| formula | space group | theory | K0 [GPa] |
|---|---|---|---|
| MgHf3As4 | Pm-3m | vdW-DF3-opt1 | 117 |
| Ga4BAs5 | I-4m2 | DFT-PBEsol | 78 |
| ordered W0.8Mo0.2C | Amm2 | DFT-PBEsol | 401 |
| La2AuAl7 | P-4m2 | MACE-MPA-0 (machine-learned potential) | 83 |
| Er4PSb3 | Cmmm | PET-OMat-S (machine-learned potential) | 66 |
| AgGaZn5 | P4/mmm | DFT-PBEsol | 80 |
| TaMo3CN | Cm | DFT-PBEsol | 294 |
| W2Rh | Fd-3m | DFT-PBEsol | 264 |